First-principles data

1. HfPdAs (P-62m), (10-10) surface, 5.7 Å film: GGA-PBEsol surface energy σ 1.78 J m⁻²
2. Al3NP2 (P3m1), neutral P-on-Al antisite (site 2 of 6), 36-atom cell: r²SCAN average outward breathing displacement of the defect's nearest neighbours 0.069 Å, maximum host-atom displacement 0.328 Å
3. Cu4MnS5(100) surface (No. 82), slab thickness = 8.1 Å: HSE (remark: doubtful: it includes the strain energy of another functional's geometry) surface energy σ 0.56 J m⁻²
4. IrCr3V4 (No. 123): r²SCAN unit-cell edge length a 4.136 Å, unit-cell parameter c 5.861 Å
5. BeMg2S2Se (No. 107): PET-OMat-S+D3(BJ) (machine-learned potential) cell volume per atom 16.5 Å3/atom
6. CuRhTi(110) surface (No. 107), slab thickness = 8.9 Å: vdW-DF3-opt2 (remark: doubtful: it includes the strain energy of another functional's geometry) surface energy σ 2.06 J m⁻²
7. Cu5Ag2 (No. 166): LDA theoretical energy gap 0.00 eV
8. Ni2PtCo3(001) surface (No. 141), slab thickness = 21.0 Å: GGA-PBEsol average nearest-neighbour interatomic distance 2.464 Å, height difference between the highest and lowest nuclei in the film 19.27 Å, smallest interatomic separation 2.428 Å
9. Cu3In (P63/mmc), (0001) surface, 8.6 Å film: MS-PBEl DOS near EF (about ±0.2 eV) 0.377 states/eV per atom
10. AlGaBAs3(100) surface (No. 44), slab thickness = 7.5 Å: r²SCAN ionization energy 4.91 eV
11. CoRuHfSc (No. 99): MACE-MPA-0 (machine-learned potential) lowest optical-branch frequency at the BZ center (negative for an imaginary mode) 104.7 cm^-1
12. RbCs2AsF6(110) surface (No. 225), slab thickness = 6.6 Å: optB88-vdW conduction band minimum below the vacuum level 1.56 eV
13. ZnLaAsN (No. 186), neutral N on the As site, vs. pure elements, 32 atoms/cell: WC (remark: doubtful: it includes the strain energy of another functional's geometry) defect formation enthalpy ΔHf 0.95 eV
14. CsRb2MgBr5 (Immm), Ba substituting for Rb, 1 in 8: HSE theoretical widest DOS gap near the Fermi level EF 4.734 eV, theoretical electronic gap between occupied and empty levels 0.000 eV
15. SnGe13 (No. 8), neutral Ge vacancy (site 5 of 13), 42-atom host supercell, Ge-rich regime: GGA-PBEsol (remark: doubtful) defect formation enthalpy ΔHf 2.23 eV
16. AsSe2 (No. 12): r2SCAN+D3(BJ) theoretical energy gap 0.75 eV